Relaxed structures from a DFT study of Zn on Ga's site at the perfect screw dislocation in GaAs (F-43m)

They can include metastable forms and reference structures, such as a clean host or a free molecule. Learned potentials proposed many of the starting structures, and made any amorphous part.

The defect in the dipole's cell (As288Ga287Zn, charge +1), relaxed in r2SCAN:
576
Lattice="21.2493 -19.6576 2.0034 20.655 19.6576 -2.0062 0 0 16.0337" pbc="T T T"
Ga 30.107 10.238 -0.982
As 27.777 9.47 -0.759
Ga 13.838 6.886 -0.672
As 13.843 9.341 -0.743
As 25.461 6.196 -0.566
Ga 16.155 10.179 -0.595
Ga 23.122 10.265 -0.57
As 16.152 12.635 -0.561
Ga 25.43 13.56 -0.598
As 18.509 6.126 -0.502
Ga 20.817 6.969 -0.487
As 20.809 9.423 -0.53
As 23.114 12.72 -0.51
Ga 18.462 13.477 -0.475
Ga 18.537 3.674 -0.356
As 18.438 15.931 -0.33
Ga 20.74 16.785 -0.3
Ga 16.428 0.381 -0.04
Ga 40.731 0.404 0.023
As 20.664 19.234 -0.036
Ga 5.793 0.482 0.11
As 25.704 -3.661 0.404
Ga 14.123 -2.954 0.383
As 5.69 2.921 0.384
Ga 35.989 3.612 0.406
Ga 28.014 -2.815 0.486
As 33.671 2.737 0.545
Ga 8.006 3.693 0.621
As 11.855 -3.881 0.692
As 8.01 6.159 0.737
Ga 11.813 -6.296 0.768
As 30.398 -6.947 0.85
Ga 31.292 6.955 0.882
As 10.335 9.397 0.989
As 31.291 9.411 0.971
As 9.461 -6.967 1.113
Ga 10.33 6.935 1.067
Ga 32.702 -6.138 1.197
Ga 28.911 3.791 1.217
As 28.95 6.226 1.204
Ga 12.664 10.173 1.21
As 32.679 -3.639 1.283
As 12.728 2.782 1.333
Ga 26.613 10.285 1.286
As 15.018 6.089 1.377
Ga 24.294 7.005 1.448
As 17.323 9.379 1.425
As 24.294 9.459 1.419
As 26.616 12.744 1.359
Ga 14.978 13.452 1.426
Ga 7.043 -2.767 1.524
Ga 15.03 3.632 1.524
As 21.986 6.16 1.526
Ga 17.33 6.923 1.478
Ga 19.635 10.219 1.474
As 19.625 12.674 1.523
Ga 21.935 13.517 1.518
As 4.742 -3.639 1.58
Ga 35.018 -2.916 1.582
As 26.631 2.939 1.575
As 10.714 -0.569 1.661
As 19.707 2.852 1.685
Ga 22.005 3.707 1.667
As 21.901 15.968 1.675
As 34.85 -0.468 1.887
Ga 12.947 0.368 1.921
Ga 26.62 0.503 1.906
As 17.502 -0.453 2.029
As 24.369 -0.393 2.01
Ga 2.287 0.439 1.999
Ga 19.792 0.406 1.978
Ga 37.198 0.378 1.997
As 6.962 -0.333 2.093
As 20.01 -16.805 2.284
Ga 22.314 -15.952 2.303
As 22.203 -3.688 2.301
Ga 17.571 -2.904 2.279
Ga 24.506 -2.84 2.342
As 22.286 -13.499 2.442
As 19.924 -6.986 2.445
As 15.27 -3.752 2.405
As 37.166 2.818 2.369
Ga 4.537 3.728 2.406
Ga 17.631 -12.741 2.483
Ga 24.598 -12.665 2.519
As 17.621 -10.283 2.538
Ga 19.936 -9.443 2.492
Ga 15.281 -6.205 2.537
Ga 22.234 -6.144 2.453
As 15.312 -13.581 2.573
As 24.593 -10.206 2.551
As 26.906 -6.91 2.619
As 29.241 -3.632 2.646
Ga 10.613 -2.915 2.611
Ga 26.906 -9.368 2.687
As 9.178 3.011 2.723
Ga 32.526 3.618 2.694
Ga 12.968 -9.475 2.75
As 12.969 -7.027 2.769
Ga 29.237 -6.113 2.804
As 32.474 6.085 2.811
Ga 30.111 10.247 3.028
Ga 9.079 0.606 3.069
As 11.523 6.105 3.139
As 33.916 -7.029 3.192
Ga 8.289 -6.099 3.183
As 30.14 3.006 3.189
Ga 11.525 3.638 3.233
Ga 13.841 6.915 3.337
Ga 27.777 7.006 3.253
As 13.832 9.377 3.265
As 27.784 9.461 3.258
As 8.316 -3.63 3.358
Ga 31.534 -2.956 3.371
As 25.461 6.197 3.449
Ga 16.151 10.19 3.41
Ga 23.117 10.257 3.438
As 16.144 12.647 3.443
Ga 25.426 13.551 3.403
As 18.501 6.114 3.506
Ga 20.81 6.961 3.521
As 20.805 9.415 3.477
As 23.112 12.711 3.495
Ga 18.456 13.485 3.533
As 36.217 -3.748 3.56
Ga 3.547 -2.833 3.643
As 16.217 2.809 3.588
Ga 25.464 3.749 3.584
Ga 38.521 -2.902 3.69
As 23.173 2.891 3.694
Ga 18.525 3.659 3.654
As 18.428 15.941 3.678
Ga 20.73 16.793 3.711
Ga 29.83 0.742 3.847
As 38.45 -0.45 3.933
As 3.391 -0.395 3.985
As 20.955 -0.425 4.006
As 27.748 -0.395 4.001
Ga 16.264 0.371 3.973
Ga 23.227 0.444 3.979
Ga 40.748 0.405 3.991
As 20.641 19.241 3.982
As 13.938 -0.484 4.072
Ga 5.658 0.438 4.072
Ga 33.909 0.404 4.061
As 23.483 -16.771 4.283
Ga 18.829 -15.997 4.317
As 18.736 -3.728 4.298
Ga 21.034 -2.874 4.273
Ga 18.76 -6.182 4.443
As 25.679 -3.653 4.421
Ga 14.078 -2.928 4.39
As 5.712 2.905 4.393
Ga 36.002 3.642 4.44
As 18.801 -13.542 4.467
As 25.762 -13.476 4.529
Ga 21.115 -12.699 4.454
As 21.103 -10.242 4.499
Ga 23.418 -9.406 4.539
As 16.451 -7.024 4.527
As 23.405 -6.948 4.485
Ga 27.998 -2.852 4.539
As 31.704 -0.611 4.489
Ga 14.148 -12.768 4.625
Ga 16.457 -9.479 4.559
Ga 25.719 -6.116 4.581
As 33.689 2.802 4.63
Ga 28.076 -12.66 4.703
As 14.143 -10.316 4.703
As 28.076 -10.207 4.713
As 11.745 -3.664 4.677
Ga 8 3.829 4.682
Ga 11.759 -6.148 4.769
As 7.989 6.251 4.761
Ga 30.402 -9.436 4.944
As 30.411 -6.978 4.866
Ga 31.291 6.931 4.888
As 10.34 9.405 5.001
As 31.288 9.392 4.971
As 9.451 -6.948 5.13
Ga 10.335 6.947 5.075
Ga 32.764 -6.312 5.198
As 28.962 6.168 5.219
As 32.809 -3.889 5.285
Ga 12.667 10.172 5.252
Ga 26.601 10.288 5.288
As 12.721 2.732 5.371
Ga 28.926 3.716 5.352
As 15.011 6.071 5.38
As 17.321 9.376 5.428
As 24.288 9.455 5.428
As 26.6 12.74 5.367
Ga 14.985 13.442 5.449
Ga 7.062 -2.811 5.497
Ga 15.027 3.607 5.539
As 21.981 6.159 5.535
Ga 17.324 6.917 5.485
Ga 24.288 7.001 5.462
Ga 19.634 10.219 5.48
As 19.628 12.676 5.525
Ga 21.94 13.522 5.522
As 4.747 -3.655 5.58
Ga 35.083 -2.953 5.586
As 26.619 2.918 5.602
Ga 9.043 0.552 5.672
As 19.705 2.851 5.692
Ga 22.003 3.707 5.679
As 21.912 15.977 5.675
As 35.147 -0.501 5.925
As 17.498 -0.462 5.977
As 6.834 -0.391 6.023
As 24.367 -0.396 6.029
Ga 2.282 0.44 6.041
Ga 19.777 0.403 5.957
Ga 37.393 0.383 6.008
Ga 26.631 0.485 5.984
Ga 12.852 0.327 6.135
As 20.008 -16.807 6.286
Ga 22.312 -15.96 6.304
As 22.196 -3.69 6.318
Ga 17.559 -2.909 6.274
As 22.287 -13.506 6.448
As 15.261 -3.763 6.385
Ga 24.496 -2.84 6.371
As 37.202 2.815 6.376
Ga 4.533 3.727 6.387
Ga 17.634 -12.731 6.496
Ga 24.598 -12.668 6.527
Ga 19.936 -9.44 6.504
As 19.923 -6.985 6.459
Ga 15.276 -6.216 6.532
Ga 22.233 -6.145 6.467
As 15.318 -13.563 6.6
As 17.622 -10.276 6.552
As 24.587 -10.214 6.559
As 26.896 -6.941 6.623
As 29.23 -3.684 6.647
Ga 12.961 -9.485 6.723
Ga 26.906 -9.399 6.69
As 12.958 -7.031 6.715
As 9.172 2.865 6.656
Ga 29.219 -6.146 6.805
Ga 10.611 -3.016 6.824
Ga 32.432 3.647 6.771
As 32.462 6.107 6.838
As 31.686 -0.645 7.023
Ga 30.106 10.232 7.032
As 10.698 -0.592 7.083
As 11.508 6.097 7.144
Ga 8.267 -6.108 7.202
Ga 31.578 -3.075 7.199
Ga 11.48 3.635 7.208
Ga 27.765 7.018 7.243
As 27.775 9.464 7.249
As 33.919 -7.032 7.265
As 30.125 2.847 7.302
Ga 13.839 6.883 7.343
As 13.844 9.336 7.272
As 8.272 -3.652 7.398
Ga 16.155 10.176 7.42
Ga 23.119 10.267 7.446
Ga 25.427 13.564 7.414
As 18.507 6.126 7.515
As 25.458 6.187 7.455
Ga 20.814 6.969 7.531
As 20.806 9.424 7.486
As 16.155 12.632 7.454
As 23.112 12.722 7.506
Ga 18.464 13.476 7.541
As 36.224 -3.761 7.597
Ga 3.561 -2.822 7.643
As 16.24 2.816 7.605
Ga 25.466 3.737 7.62
Ga 38.524 -2.908 7.712
As 23.166 2.889 7.705
Ga 18.536 3.673 7.663
As 18.443 15.93 7.687
Ga 20.743 16.786 7.716
Ga 33.849 0.335 7.87
As 38.469 -0.46 8.002
As 3.488 -0.38 7.997
As 20.913 -0.421 8.014
As 27.777 -0.397 8.012
Ga 16.427 0.381 7.977
Ga 23.196 0.442 7.988
Ga 40.748 0.405 8.03
As 20.669 19.235 7.979
As 14.188 -0.506 8.059
Ga 5.792 0.482 8.125
As 23.476 -16.768 8.293
Ga 18.846 -15.986 8.328
As 18.717 -3.722 8.306
Ga 21.016 -2.871 8.282
As 25.691 -3.666 8.427
Ga 14.122 -2.956 8.399
Ga 29.988 0.549 8.353
As 5.69 2.921 8.4
Ga 35.99 3.616 8.434
As 18.811 -13.535 8.474
As 25.765 -13.475 8.54
Ga 21.122 -12.696 8.46
As 21.107 -10.242 8.506
Ga 23.42 -9.407 8.549
As 16.438 -7.015 8.537
As 23.407 -6.952 8.493
Ga 18.749 -6.177 8.452
Ga 28 -2.823 8.528
Ga 14.136 -12.745 8.644
Ga 16.447 -9.471 8.57
Ga 25.721 -6.121 8.587
As 33.68 2.738 8.602
Ga 8.005 3.691 8.638
Ga 28.072 -12.639 8.748
As 14.124 -10.284 8.713
As 28.076 -10.19 8.739
As 11.854 -3.884 8.707
Ga 11.811 -6.299 8.784
As 8.01 6.156 8.755
As 30.407 -6.963 8.874
Ga 31.285 6.963 8.907
Ga 30.41 -9.428 8.959
As 10.336 9.391 9.01
As 31.291 9.417 8.987
As 9.46 -6.971 9.127
Ga 10.33 6.93 9.086
Ga 32.724 -6.187 9.224
As 28.942 6.249 9.215
Ga 12.669 10.155 9.232
As 32.726 -3.709 9.318
Ga 28.947 3.824 9.287
Ga 26.608 10.295 9.291
As 12.727 2.782 9.351
As 15.016 6.09 9.395
As 17.322 9.38 9.444
As 24.292 9.46 9.433
As 26.614 12.751 9.368
Ga 14.985 13.441 9.446
Ga 7.041 -2.766 9.54
Ga 15.029 3.632 9.542
As 21.984 6.161 9.543
Ga 17.329 6.924 9.496
Ga 24.292 7.006 9.467
Ga 19.634 10.22 9.492
As 19.624 12.675 9.542
Ga 21.933 13.518 9.536
As 4.739 -3.636 9.595
Ga 35.052 -2.937 9.597
As 26.661 2.907 9.602
As 10.713 -0.569 9.676
As 19.705 2.853 9.705
Ga 22.003 3.707 9.691
As 21.899 15.97 9.694
As 34.944 -0.488 9.905
Ga 12.947 0.368 9.938
As 24.345 -0.396 10.027
Ga 2.29 0.44 10.016
Ga 19.784 0.407 10.007
Ga 26.613 0.443 9.967
Ga 37.259 0.379 10.008
As 17.497 -0.453 10.051
As 6.959 -0.332 10.11
As 20.015 -16.804 10.299
Ga 22.318 -15.951 10.319
As 22.193 -3.693 10.317
Ga 17.568 -2.904 10.299
As 15.268 -3.752 10.422
Ga 24.491 -2.838 10.364
As 37.183 2.818 10.385
Ga 4.538 3.729 10.422
As 22.287 -13.498 10.458
Ga 17.631 -12.74 10.501
Ga 24.598 -12.664 10.535
Ga 19.934 -9.443 10.509
As 19.921 -6.988 10.462
Ga 22.23 -6.146 10.471
As 15.314 -13.58 10.597
As 17.62 -10.283 10.555
As 24.593 -10.206 10.568
As 26.91 -6.911 10.634
Ga 15.28 -6.204 10.555
As 29.269 -3.634 10.649
Ga 10.613 -2.914 10.627
Ga 26.906 -9.368 10.704
As 9.177 3.01 10.741
Ga 32.481 3.653 10.735
Ga 12.967 -9.473 10.768
As 12.969 -7.025 10.785
Ga 29.239 -6.107 10.815
As 32.482 6.114 10.834
Ga 30.04 0.612 10.943
Ga 30.111 10.26 11.042
Ga 9.078 0.605 11.085
As 33.927 -7.054 11.222
Ga 8.289 -6.097 11.196
As 30.134 3.024 11.245
As 11.523 6.104 11.159
Ga 11.525 3.637 11.251
Ga 27.763 7.048 11.254
As 13.832 9.374 11.291
As 27.777 9.492 11.264
As 8.315 -3.628 11.373
Ga 31.585 -2.953 11.356
Ga 13.841 6.912 11.359
Ga 16.151 10.189 11.432
Ga 25.426 13.55 11.419
As 18.501 6.115 11.524
As 25.463 6.194 11.46
Ga 20.811 6.962 11.538
As 20.806 9.417 11.494
Ga 23.118 10.259 11.454
As 16.143 12.646 11.468
As 23.112 12.713 11.512
As 36.229 -3.761 11.584
As 16.216 2.811 11.607
Ga 25.48 3.739 11.587
Ga 18.455 13.485 11.554
Ga 38.53 -2.906 11.709
Ga 3.545 -2.832 11.661
As 23.18 2.893 11.71
Ga 18.524 3.66 11.672
As 18.425 15.94 11.704
Ga 20.728 16.793 11.733
As 38.472 -0.454 11.958
As 3.388 -0.394 12.005
As 20.962 -0.421 12.029
As 27.93 -0.324 11.952
Ga 16.262 0.373 11.993
Ga 23.237 0.446 12.005
Ga 33.962 0.38 12.031
Ga 40.762 0.405 12.012
As 20.638 19.241 12.01
As 13.937 -0.482 12.09
Ga 5.656 0.439 12.091
As 31.748 -0.598 12.232
As 23.484 -16.77 12.3
Ga 18.839 -15.993 12.334
As 18.738 -3.725 12.317
Ga 21.036 -2.87 12.292
As 25.696 -3.639 12.423
Ga 14.08 -2.925 12.408
As 5.711 2.906 12.411
As 18.807 -13.538 12.483
As 25.763 -13.475 12.546
Ga 21.12 -12.695 12.471
As 21.107 -10.238 12.515
As 16.455 -7.018 12.544
As 23.411 -6.941 12.499
Ga 18.763 -6.178 12.46
Ga 27.998 -2.769 12.487
Ga 36.006 3.645 12.451
Ga 14.153 -12.753 12.646
Ga 16.461 -9.471 12.576
Ga 23.421 -9.4 12.555
Ga 25.725 -6.101 12.592
As 33.704 2.793 12.62
Ga 28.076 -12.66 12.72
As 14.149 -10.304 12.72
As 28.075 -10.207 12.729
As 11.746 -3.659 12.694
Ga 7.999 3.83 12.699
Ga 11.761 -6.142 12.785
As 7.988 6.252 12.778
As 30.409 -6.976 12.88
Ga 31.289 6.965 12.898
Ga 30.401 -9.432 12.96
As 10.337 9.41 13.018
As 31.292 9.419 12.987
As 9.452 -6.938 13.145
Ga 10.334 6.951 13.092
Ga 32.763 -6.318 13.215
As 28.948 6.242 13.211
As 32.811 -3.905 13.289
Ga 28.928 3.81 13.291
Ga 12.663 10.18 13.275
Ga 26.602 10.291 13.308
As 12.721 2.733 13.389
As 15.012 6.071 13.4
As 17.322 9.376 13.448
As 24.289 9.456 13.443
As 26.601 12.742 13.386
Ga 7.062 -2.81 13.514
Ga 17.325 6.917 13.503
Ga 24.291 7.003 13.47
Ga 19.636 10.219 13.498
As 19.629 12.676 13.545
Ga 14.977 13.448 13.47
Ga 21.941 13.521 13.541
As 4.747 -3.655 13.597
Ga 35.075 -2.962 13.599
As 26.65 2.929 13.602
Ga 15.027 3.608 13.558
As 21.984 6.161 13.551
Ga 9.043 0.553 13.689
As 19.707 2.853 13.708
Ga 22.005 3.708 13.688
As 21.913 15.976 13.694
As 35.159 -0.508 13.929
Ga 26.74 0.481 13.944
As 17.503 -0.458 13.996
As 6.834 -0.391 14.04
As 24.44 -0.379 14.025
Ga 19.784 0.405 13.977
Ga 37.398 0.38 14.025
Ga 2.28 0.439 14.065
Ga 12.851 0.328 14.153
As 20.014 -16.806 14.303
Ga 22.316 -15.958 14.322
As 22.214 -3.68 14.331
Ga 17.564 -2.905 14.292
As 15.265 -3.757 14.403
Ga 24.517 -2.825 14.374
As 37.205 2.814 14.387
Ga 4.533 3.728 14.405
As 22.289 -13.503 14.465
Ga 17.64 -12.726 14.511
Ga 24.6 -12.665 14.544
Ga 19.942 -9.434 14.52
As 19.931 -6.978 14.475
Ga 15.281 -6.209 14.549
Ga 22.242 -6.136 14.481
As 15.327 -13.557 14.613
As 17.629 -10.271 14.568
As 24.589 -10.21 14.575
As 26.896 -6.934 14.634
As 29.216 -3.664 14.62
Ga 12.966 -9.469 14.739
Ga 26.906 -9.392 14.705
As 12.963 -7.018 14.731
As 31.667 -0.611 14.747
As 9.172 2.866 14.672
Ga 32.476 3.693 14.733
Ga 29.214 -6.123 14.809
Ga 10.612 -3.015 14.841
As 32.48 6.143 14.838
Ga 31.551 -3.017 15.147
As 10.697 -0.591 15.101
Ga 8.268 -6.105 15.22
As 30.137 3.03 15.223
Ga 11.48 3.636 15.225
As 11.508 6.099 15.16
As 33.91 -7.023 15.29
Ga 27.771 7.026 15.262
As 8.273 -3.65 15.415
Zn 29.806 0.704 15.393
As 36.206 -3.755 15.623
As 16.241 2.816 15.622
Ga 25.462 3.746 15.59
Ga 38.509 -2.906 15.735
Ga 3.563 -2.825 15.662
As 23.17 2.891 15.714
Ga 33.785 0.327 15.819
As 38.446 -0.459 16.035
As 3.489 -0.382 16.017
As 20.942 -0.416 16.024
Ga 23.238 0.442 15.981
As 14.188 -0.505 16.076
As 27.836 -0.391 16.069
As 23.476 -16.768 16.313
Ga 18.848 -15.984 16.344
As 18.728 -3.716 16.322
Ga 21.029 -2.865 16.294
As 18.813 -13.534 16.49
Ga 21.123 -12.694 16.477
As 21.11 -10.24 16.523
As 23.411 -6.948 16.509
Ga 18.757 -6.171 16.468
As 25.765 -13.474 16.557
Ga 16.456 -9.461 16.586
Ga 23.422 -9.404 16.565
As 16.445 -7.006 16.553
Ga 25.725 -6.117 16.6
Ga 14.15 -12.722 16.652
As 14.134 -10.266 16.727
Ga 28.073 -12.635 16.764
As 28.076 -10.185 16.755
Ga 30.408 -9.415 16.973
